According to PBE, GaInPAs (space group Pmm2) has a cell volume per atom of 25.0 Å³/atom.